Compound  Space group  Case  Functional  Remark  Result
Al3GaSb2As2  Cmm2  -  r2SCAN  -  atomic volume 26.0 Å³/atom
Hg4Zn2Se3Te2S  Cm  -  Stillinger-Weber (force field)  -  isotropic aggregate VS 1.601 km s⁻¹; Debye temperature ΘD from the average sound velocity 177.9 K
Ca3Cu2  P4/mbm  Y substituting for Ca (6-fold site), 1 in 18  rev-vdW-DF2  -  D(E) averaged from about 0.4 eV below to about 0.4 eV above EF 0.699 states/eV per atom
TaCoCuAl  F-43m, no. 216  (110)-oriented surface, 4.2 Å film  WC  doubtful: it includes the strain energy of another functional's geometry  surface energy σ 2.46 J m⁻²
AgCu6  R-3, no. 148  -  r2SCAN  -  D(E) averaged from about 0.4 eV below to about 0.4 eV above EF 0.286 states/eV per atom
W2Mo5  I4/mmm, no. 139  (001)-oriented surface, 11.0 Å film  r2SCAN  -  surface energy σ 3.52 J m⁻²
MgGeF4  P1, no. 1  2D form, 1 layer  HSE06  -  calculated band-gap energy 6.74 eV
Ga6Al2As7Sb  Pmm2, no. 25  nitrogen atom occupying an arsenic lattice site (N_As) (site 3 of 4), 1 in 14  r2SCAN  -  a-axis length 7.990 Å; b 7.995 Å; cell length c 5.644 Å; average nearest-neighbor distance at the 4-coordinate dopant site 2.045 Å; ΔV_atom/V_atom -4.095 %
A15 Nb3Au  -  zirconium atom occupying a gold lattice site (Zr_Au), 12.5% Zr  HSE06  -  D(E) averaged from about 0.4 eV below to about 0.4 eV above EF 0.918 states/eV per atom
Nb5WMo4  P4/mmm, no. 123  (101)-oriented surface, 6.3 Å film  rev-vdW-DF2  doubtful: it includes the strain energy of another functional's geometry  surface energy σ 3.40 J m⁻²
AcLaS4  -  slab model of the (010) surface, about 8 Å thick (on the ordered crystal's own axes)  r2SCAN  -  conduction band minimum below the vacuum level 2.72 eV
PdAl  Pnma, no. 62  -  PBEsol  -  atomic volume 15.1 Å³/atom
Pb2CN2Cl2  C2/m, no. 12  -  r2SCAN  -  atomic volume 21.5 Å³/atom
RbSrCl3  Pnma, no. 62  (001)-oriented surface, 7.6 Å film  PBEsol  -  IP 6.66 eV
2H-silver aluminate  -  arsenic atom occupying an aluminum lattice site (As_Al), 5.56% As  HSE06  -  a-axis length 2.907 Å; cell length c 12.24 Å; average nearest-neighbor distance at the 6-coordinate dopant site 2.087 Å; ΔV_atom/V_atom 1.551 %
Ca2ScPt7P3  I-4m2, no. 119  neutral neon at an interstitial site (Ne_i), 26-atom cell, from the pure elements  BEEF-vdW  doubtful: it includes the strain energy of another functional's geometry  defect formation enthalpy ΔHf 3.07 eV